Task: estimate the LAK on r2SCAN geometries result for a Ga atom (with a share of the trapped electrons; neighbours O at 1.88, 1.92 and 2.06 Å; nearest metal Ga at 2.61 Å; 1.63 Å from the defect) at an O vacancy (charge 0; the missing O was bonded to 3 Ga; nearest metals Ga at 1.6 Å, Ga at 1.8 Å, Ga at 2.4 Å, Zn at 2.7 Å and Ga at 3.5 Å) in In-Ga-Zn oxide (amorphous, 1:2:1 metal atomic ratio) (remark: such values missed their lab check; a learned potential made the glass).
Answer: ⁷¹Ga QCC (C_Q) 28.6 MHz and asymmetry ηQ of the quadrupole coupling tensor 0.89

Task: estimate the CCSD(T)//PBE0-D3(BJ) result for the gas-phase reaction Al(OEt)3 → Al(OH)(OEt)2 + C2H4 (remark: not checked against measurements).
Answer: ΔrH(298 K) 45.1 kJ/mol

Task: estimate the RPBE result for Mn at the Σ5 (210)[001] symmetric tilt grain boundary in fcc Rh (1.24 solute atoms per nm²) (remark: the same calculation in r2SCAN missed its lab check; the functionals disagree on the sign).
Answer: energy change on moving the solute from its most stable bulk Rh site to the most stable segregation site (negative if bound) 0.00 eV

Task: estimate the transition-state theory on rev-vdW-DF2//r2SCAN+rVV10 result for the reaction PH2* → PH* + H* (decomposition of an adsorbed fragment; the group's H moves to a surface Si atom that is two bonds from its site) at two neighbouring atoms of a step's edge (Si-PH2 and bare Si) on otherwise H-covered 4H-SiC(000-1) with bilayer steps (2.62 nm² cell) (remark: r2SCAN+rVV10 missed its lab check on barriers).
Answer: log10[k(1100 °C)/s⁻¹] 11.8, log10[k(1350 °C)/s⁻¹] 12.0 and log10[k(1600 °C)/s⁻¹] 12.1

Q: What does rev-vdW-DF2 give for Cu(hfac)(cod) adsorbed on Al-terminated θ-CuAl2(001) (cod: 1,5-cyclooctadiene, hfac: hexafluoroacetylacetonate) (remark: a bond is so stretched that an adsorbate may be little more than its pieces; some starts fell apart, so it may be short-lived)?
A: The longest C-F bond length in the adsorbate is 1.37 angstrom.

Q: What does ωB97M-V/C-PCM//B3LYP-D4 give for aqueous Ge-O scission with HF2⁻ as the etching species (Ge(OH)3-OGe(OH)3 cluster for GeO2) (associative pathway, 3 additional explicit waters, etchant concentration 1 mol/L) (remark: this method missed its lab check)?
A: The ΔGRC relative to isolated reactants (T = 25 °C) is -5.1 kJ/mol, the ΔG of TS1 for Ge-F bond formation at 25 °C with respect to the separate reactants is 3.4 kJ/mol, the ΔG(INT1, adduct) at 25 °C relative to separated reactants is 1.9 kJ/mol, the relative free energy of the second transition structure (H transfer) at 25 °C, with the sum of the isolated reactants set to zero is 3.4 kJ/mol, the Gibbs free energy of the second intermediate (adduct) relative to the separated reactants at 25 °C is 2.4 kJ/mol and the G_rel of the 3rd TS (Ge-O bond-breaking step, T = 25 °C, zero at isolated reactants) is 11.9 kJ/mol.

Task: estimate the optB88-vdW//r2SCAN+rVV10 result for the reaction C5HF6O2* + H* → Hhfac at a full inhibitor layer of hexafluoroacetylacetone (enol) (bound by Hhfac + OH* → C5HO2F6* + H2O; 0.7 per nm²) on methylated amorphous SiO2 (a model of SiOCH), with 2.8 Si-CH3 and 1.4 OH per nm² (1.45 nm² cell) (remark: r2SCAN+rVV10 missed its lab check on layers' densities and losses; from a constrained structure, not a true saddle; one patch of a glass that a learned potential made; the products lie above the transition state; the saddle may be that of another motion; the slab may have a lower form).
Answer: Ea 3.65 eV

Task: estimate the r2SCAN-D4//ωB97X-D3(BJ) result for the removal of one fluorine atom from an isolated WHF3 molecule to leave WHF2 (remark: not checked against measurements; a ground state's spin is unsure).
Answer: ΔE_diss(0 K) 5.67 eV

Task: estimate the harmonic transition-state theory on RPBE//rev-vdW-DF2 result for the reaction SiCl4* → SiCl3* + Cl* on Si-terminated PtSi(011) (axes b < a < c).
Answer: common logarithm of the rate constant of the back reaction in s⁻¹ per site, at 300 °C and unit coverages -6.2 and log10 of the reactive sticking coefficient at 300 °C -12.7

Task: estimate the ωB97M-V//ωB97X-D3(BJ) result for the gas-phase silylation CoCp2 + SiH4 → Co(SiH3)Cp + CpH.
Answer: Eckart tunneling factor at the highest transition state (100 °C, doublet path) 1, Eckart tunneling factor at the highest transition state (200 °C, doublet path) 1, Eckart tunneling factor at the highest transition state (300 °C, doublet path) 1 and Eckart tunneling factor at the highest transition state (400 °C, doublet path) 1

Q: What does HSE06 + Boltzmann transport with a constant mean free path give for As4 Rh6 Sr1 (space group P-6m2, #187) (DFT-r2SCAN optimised crystal structure) (remark: the same calculation in r2SCAN missed its lab check)?
A: The apparent carrier concentration from the magnitude of the mean Hall coefficient at 295 K is 12.3 ×10²² cm⁻³ and the carrier Hall mobility normalised to a mean free path of 1 nm at 295 K is 0.267 cm² V⁻¹ s⁻¹.

Task: estimate the r2SCAN + Kubo-Greenwood on PBEsol geometries result for a random distribution of silicon vacancies in hafnium disilicide (space group Cmcm, #63) (Si-site fraction 9%, overall site fraction 5.9/100, no phonons, direction-averaged) (remark: not checked against measurements).
Answer: ρ0 180 μΩ·cm and concentration-normalised residual resistivity of the defects 31 μΩ cm per % of sites